We ran G0W0@ωB97X-D3(BJ)//ωB97X-D3(BJ) on gaseous AlCl2(NHtBu) (name: (tert-butylamido)dichloroaluminium) (remark: not checked against measurements) and found that its BE of occupied level 20 (levels counted from the highest, degeneracies grouped) is 27.6 eV.

When gaseous AlBr3(thf) (name: tribromo(tetrahydrofuran)aluminium) is calculated with G0W0@ωB97X-D3(BJ)//ωB97X-D3(BJ) (remark: not checked against measurements), the BE of occupied level 20 (levels counted from the highest, degeneracies grouped) is 25.3 eV, the BE of occupied level 21 (levels counted from the highest, degeneracies grouped) is 26.5 eV and the BE of occupied level 22 (levels counted from the highest, degeneracies grouped) is 34.0 eV.

We ran G0W0@ωB97X-D3(BJ)//ωB97X-D3(BJ) on gaseous AlMe2(Me-amd) (name: (N,N'-dimethylacetamidinato)dimethylaluminium) (remark: not checked against measurements) and found that its BE of occupied level 20 (levels counted from the highest, degeneracies grouped) is 24.1 eV, its BE of occupied level 21 (levels counted from the highest, degeneracies grouped) is 26.9 eV and its BE of occupied level 22 (levels counted from the highest, degeneracies grouped) is 29.6 eV.

We ran G0W0@ωB97X-D3(BJ)//ωB97X-D3(BJ) on gaseous Te(NH2)(NEt2) (name: amido(diethylamido)tellurium) (remark: not checked against measurements) and found that its BE of occupied level 20 (levels counted from the highest, degeneracies grouped) is 27.6 eV.

We ran G0W0@ωB97X-D3(BJ)//ωB97X-D3(BJ) on gaseous GaCl2(dmp) (name: dichloro(3-dimethylaminopropyl)gallium) (remark: not checked against measurements) and found that its BE of occupied level 20 (levels counted from the highest, degeneracies grouped) is 23.7 eV, its BE of occupied level 21 (levels counted from the highest, degeneracies grouped) is 24.0 eV, its BE of occupied level 22 (levels counted from the highest, degeneracies grouped) is 25.4 eV, its BE of occupied level 23 (levels counted from the highest, degeneracies grouped) is 25.8 eV, its BE of occupied level 24 (levels counted from the highest, degeneracies grouped) is 25.9 eV and its BE of occupied level 25 (levels counted from the highest, degeneracies grouped) is 25.9 eV.

We ran G0W0@ωB97X-D3(BJ)//ωB97X-D3(BJ) on gaseous InCl2(OtBu) (name: (tert-butoxo)dichloroindium) (remark: not checked against measurements) and found that its BE of occupied level 20 (levels counted from the highest, degeneracies grouped) is 26.3 eV and its BE of occupied level 21 (levels counted from the highest, degeneracies grouped) is 30.4 eV.

When gaseous Mg(OH)(hfac) (name: (hexafluoroacetylacetonato)(hydroxo)magnesium) is calculated with G0W0@ωB97X-D3(BJ)//ωB97X-D3(BJ) (remark: not checked against measurements), the BE of occupied level 20 (levels counted from the highest, degeneracies grouped) is 24.2 eV, the BE of occupied level 21 (levels counted from the highest, degeneracies grouped) is 25.1 eV, the BE of occupied level 22 (levels counted from the highest, degeneracies grouped) is 26.1 eV, the BE of occupied level 23 (levels counted from the highest, degeneracies grouped) is 29.2 eV, the BE of occupied level 24 (levels counted from the highest, degeneracies grouped) is 33.3 eV and the BE of occupied level 25 (levels counted from the highest, degeneracies grouped) is 38.6 eV.

We ran G0W0@ωB97X-D3(BJ)//ωB97X-D3(BJ) on gaseous GeF4(py) (name: tetrafluoro(pyridine)germanium) (remark: not checked against measurements) and found that its BE of occupied level 20 (levels counted from the highest, degeneracies grouped) is 22.0 eV, its BE of occupied level 21 (levels counted from the highest, degeneracies grouped) is 25.6 eV, its BE of occupied level 22 (levels counted from the highest, degeneracies grouped) is 26.6 eV, its BE of occupied level 23 (levels counted from the highest, degeneracies grouped) is 30.8 eV, its BE of occupied level 24 (levels counted from the highest, degeneracies grouped) is 35.2 eV and its BE of occupied level 25 (levels counted from the highest, degeneracies grouped) is 36.0 eV.